1. NH2/H-terminated Si(100)-(2×1) (one of each per dimer, all NH2 on the same side of the dimer row), reaction N-H* + MoO2Cl2 → N-MoO2Cl* + HCl, 1.18 nm² supercell, gas pressure 10 Pa: transition-state theory on rev-vdW-DF2//r2SCAN+rVV10 (remark: this method missed its lab check on sticking probabilities; the adsorbed by-product has given its proton to another atom) log10(k_rev/s⁻¹) at 250 °C 10.5
2. amorphous HfO2 with a surface F density of 6.7 nm⁻², reaction [C4H9S]* + MoO2Cl2 → Cl* + [C4H9S]MoO2Cl at a full inhibitor layer of butanethiol (bound by BuSH + F* → C4H9S* + HF; 4.2 per nm²), less one molecule per cell,, 1.19 nm² supercell, gas pressure 10 Pa: transition-state theory on rev-vdW-DF2//r2SCAN+rVV10 (remark: not checked against measurements; from a constrained structure, not a true saddle; one patch of a glass that a learned potential made; other bonds change too; the slab has a lower form; the true top may be higher; with estimated vibrations) log10(k_rev/s⁻¹) at 400 °C 9.6
3. Ru(0001), with a quarter layer of O in hcp hollows (2×2), reaction HfCp(NMe2)3 → C11H22HfN3* + H* (by C-H scission, on the surface's metal atoms; HfCp(NMe2)3 = (cyclopentadienyl)tris(dimethylamido)hafnium), 1.01 nm² cell, gas at 10 Pa: transition-state theory on optB88-vdW//r2SCAN+rVV10 (remark: r2SCAN+rVV10 missed its lab check on sticking probabilities; crowded by its periodic images; with estimated vibrations) log10(k_rev/s⁻¹) at 250 °C 10.7, log10 of the reactive sticking coefficient at 250 °C 0.0
4. β-Si3N4(0001) with Si-H and NH surface densities of 6.0 and 6.0 nm⁻², reaction Si-H* + MoCl5 → Si-Cl* + MoHCl4, 1.50 nm² supercell, gas pressure 10 Pa: transition-state theory on rev-vdW-DF2//r2SCAN+rVV10 (remark: this method missed its lab check on sticking probabilities; with estimated vibrations) log10(k_rev/s⁻¹) at 250 °C 2.7, log10 of the reactive sticking coefficient at 250 °C -10.2
5. bare Cu(111), reaction Ru(tmm)(CO)3 → Ru(tmm)(CO)2* + CO* (Ru(tmm)(CO)3 = tricarbonyl(trimethylenemethane)ruthenium) at a full inhibitor layer of diethyl sulfide (bound by Et2S → C4H9S* + ½ H2; 2.7 per nm²), less one molecule per cell,, 1.48 nm² cell, gas at 10 Pa: transition-state theory on rev-vdW-DF2//r2SCAN+rVV10 (remark: not checked against measurements; the inhibitors move aside, over an unknown barrier; with estimated vibrations) log10(k_rev/s⁻¹) at 250 °C 5.5, log₁₀ of the forward reaction rate per surface site (s⁻¹) at 250 °C, back reaction ignored -2.9
6. bare (110) face of molybdenum, reaction MoCl5 → MoCl4* + Cl* at a full inhibitor layer of butyltrihydroxysilane (bound by Si(nBu)(OH)3 → SiC4H11O3* + ½ H2; 5.2 per nm²), less one molecule per cell,, 1.54 nm² supercell, gas pressure 10 Pa: transition-state theory on optB88-vdW//r2SCAN+rVV10 (remark: not checked against measurements; each molecule is taken to wait as the bound ion; from a constrained structure, not a true saddle; the reference layer relaxed to a lower form; the top is only an upper limit; the top may be a constrained point on the way into the layer; with estimated vibrations) log10(k_rev/s⁻¹) at 400 °C 5.7
7. clean distorted cubic-phase TaN(100), reaction MoOF4 → MoF4* + O*, 1.54 nm² supercell, gas pressure 10 Pa: transition-state theory on optB88-vdW//r2SCAN+rVV10 (remark: r2SCAN+rVV10 missed its lab check on sticking probabilities; a lower path may exist; a structure isn't fully relaxed; its electronic state is in doubt; other bonds change too; the ideal slab's distortion is peculiar to this cell) log10(k_rev/s⁻¹) at 250 °C -4.6
8. methylated amorphous SiO2 (a model of SiOCH), with 2.8 Si-CH3 and 1.4 OH per nm², carrying the product of O-H* + Mo(NMe2)4 → O-Mo(NMe2)3* + HNMe2, reaction Mo(NMe2)3* + H2 → MoH(NMe2)2* + HNMe2, 1.45 nm² cell, gas at 10 Pa: transition-state theory on optB88-vdW//r2SCAN+rVV10 (remark: not checked against measurements; a structure isn't fully relaxed; one patch of a glass that a learned potential made; the reference surface isn't in its lowest form; the reference surface relaxed to a lower form; the slab may have a lower form) log10(k_rev/s⁻¹) at 250 °C 3.8, Arrhenius desorption energy E_des of the gaseous product, T = 250 °C 0.77 eV, log10 of the desorption rate constant of the gaseous product in s⁻¹ at 250 °C 10.0
9. model native oxide of Mo: a-MoO3, 4.1 OH nm⁻², reaction O-H* + MoO2Cl2 → O-MoO2Cl* + HCl at a full inhibitor layer of pyridine (bound by pyridine → C5H4N* + H*; 2.0 per nm²), less one molecule per cell,, 1.46 nm² supercell, gas pressure 10 Pa: transition-state theory on optB88-vdW//r2SCAN+rVV10 (remark: not checked against measurements; a lower path may exist; a structure isn't fully relaxed; from a constrained structure, not a true saddle; one patch of a glass that a learned potential made; the constraint may raise the top; with estimated vibrations) log10(k_rev/s⁻¹) at 400 °C 4.1
10. amorphous Al2O3 with 7.2 OH per nm², reaction O-H* + MoO2(acac)2 → O-MoO2(acac)* + Hacac (MoO2(acac)2 = bis(acetylacetonato)dioxomolybdenum) at a full inhibitor layer of bis(dimethylamino)dimethylsilane (bound by SiMe2(NMe2)2 + H* → SiC4H12N* + C2H7N; 1.8 per nm²), 1.11 nm² cell, gas at 10 Pa: transition-state theory on ωB97M-V//r2SCAN+rVV10 (remark: not checked against measurements; a higher saddle may lie on the way; an unconfirmed saddle; one patch of a glass that a learned potential made; the slab has a lower form; with estimated vibrations) log10(k_rev/s⁻¹) at 250 °C -0.2, log10 of the reactive sticking coefficient at 250 °C -8.8
11. bare (110) face of tungsten, reaction MoO2Cl2 → MoOCl2* + O* at a full inhibitor layer of butanethiol (bound by BuSH → C4H9S* + ½ H2; 6.1 per nm²), less one molecule per cell,, 1.48 nm² supercell, gas pressure 10 Pa: transition-state theory on r2SCAN+rVV10 (remark: not checked against measurements; from a constrained structure, not a true saddle; the rate leaves out the wait in a deeper state, so may be far too fast; the reference layer relaxed to a lower form; the top may be a constrained point on the way into the layer; with estimated vibrations) log10(k_rev/s⁻¹) at 400 °C -13.7, log10 of the reactive sticking coefficient at 400 °C 0.0
12. wurtzite CoO(0001) with 5.7 bridging OH per nm² (a model of native cobalt oxide), reaction C2H5O* + H2 → EtOH + H* at a full inhibitor layer of ethanol (bound by EtOH + OH* → C2H5O* + H2O; 5.7 per nm²), 1.40 nm² supercell, gas pressure 10 Pa: transition-state theory on rev-vdW-DF2//r2SCAN+rVV10 (remark: r2SCAN+rVV10 missed its lab check on layers' densities and losses; the reference surface relaxed to a lower form; this method nearly closes the oxide's gap) log10(k_rev/s⁻¹) at 250 °C 10.0, Arrhenius desorption energy E_des of the gaseous product, T = 250 °C 0.62 eV, log10 of the desorption rate constant of the gaseous product in s⁻¹ at 250 °C 11.8, log10 of the reactive sticking coefficient at 250 °C -7.3